formula & space group & system & theory & remark & electron effective mass m* [m_e] \\
\hline
NaSrCoH$_{6}$ & F$\bar{4}$3m & - & SCAN & - & 0.78 \\
C$_{6}$H$_{6}$Se$_{4}$ & P2$_{1}$ & - & r2SCAN+D3(BJ) & - & 2.19 \\
BaHSeBr & P6$_{3}$mc & - & N12 & doubtful & 0.81 \\
C2H6N4Se2 & P21/c & - & r2SCAN+D3(BJ) & doubtful & 3.69 \\
Cd$_{3}$Zn$_{2}$Te$_{4}$Se & Cm & - & DFT (PBEsol) & - & 0.06 \\
Al$_{8}$C$_{2}$S$_{7}$O & Cm & +1.5% biaxial strain in the (010) plane & DFT (r2SCAN) & - & 0.34 \\
K$_{2}$Li$_{2}$HfS$_{4}$ & C2/m & +2.25% shear strain between [010] and [001] & hybrid DFT (HSE06) & doubtful & 0.53 \\
C$_{6}$H$_{8}$Br$_{4}$Hg$_{2}$N$_{2}$ & P$\bar{1}$ & on the lattice of C6H8Cl4Hg2N2 & optB88-vdW & - & 1.18 \\
Mg2CuInS4 & I-42m & - & DFT (r2SCAN) & - & 0.23 \\
Cs$_{2}$Hg$_{2}$Br$_{2}$I$_{3}$Cl & Pm & +1.6% uniaxial strain along [001] & SOGGA & doubtful: the cell may not be fully relaxed & 0.54 \\
ullmannite-type IrBiS & - & -3.6% uniaxial strain along [001] & hybrid DFT (HSE06) & - & 0.96 \\
Mo$_{3}$WTe$_{8}$ & Imm2 & -1.6% uniaxial strain along [100] & DFT-LDA & doubtful & 0.44 \\
SiSSe & Ima2 & - & r2SCAN+rVV10 & - & 0.88 \\
rhombohedral Pb5SSeTe3 & No. 160 & - & DFT (r2SCAN) & - & 0.39 \\
Mg$_{2}$HfZrN$_{4}$ & P2/m & +1% biaxial strain in the (001) plane & DFT (r2SCAN) & doubtful & 0.38 \\
Au2CdSiS3Se & Cm & - & DFT (r2SCAN) & - & 0.45 \\
zinc-blende SiGe & F-43m & +2% uniaxial strain along [001] & DFT (PBEsol) & - & 0.27 \\
Ba$_{2}$I$_{3}$Br & P$\bar{3}$m1 & - & DFT (PBEsol) & doubtful: two programs disagree under PBEsol & 0.40 \\
B$_{6}$NAs$_{5}$ & Pmm2 & - & DFT (r2SCAN) & - & 0.37 \\
double perovskite Cs$_{2}$AgAuCl$_{6}$ & I4/mmm & +2.4% uniaxial strain along [001] & DFT (PBEsol) & - & 0.30 \\
Pb$_{2}$OPo & P4/nmm & - & mBJ & - & 0.46 \\
UAg$_2$F$_6$ & P-62m & - & PBEsol+U & - & 0.50 \\
In2SeS & P21/m & - & HSE06+D3(BJ) & - & 0.15 \\
C$_{17}$H$_{10}$N$_{5}$O$_{8}$Se$_{4}$ & P$\bar{1}$ & - & PBEsol+D3(BJ) & doubtful & 6.61 \\
Li3GaN2 & Ia-3 & - & SG4 & - & 0.33 \\
Mg$_{3}$Cd$_{3}$S$_{4}$Se$_{2}$ & P3m1 & - & DFT (r2SCAN) & - & 0.21 \\
Rb3ReO4 & Imm2 & on the lattice of Cs3ReO4 & TASK & doubtful & 4.22 \\
Zn$_{2}$SeS & Pmc2$_{1}$ & - & DFT (r2SCAN) & - & 0.16 \\
C$_{31}$H$_{19}$N$_{3}$ & Cc & -1.5% biaxial strain in the (001) plane & rVV10 & doubtful & 7.10 \\
Hg$_{3}$Zn$_{5}$S$_{6}$Te$_{2}$ & P3m1 & - & hybrid DFT (HSE06) & - & 0.13 \\
C13H17I2N5O2Pt & P-1 & - & HSE06+D3(BJ) & - & 3.76 \\
scheelite-type CaMoO4 & I41/a & +2.25% shear strain between [110] and [001] & DFT (r2SCAN) & - & 2.73 \\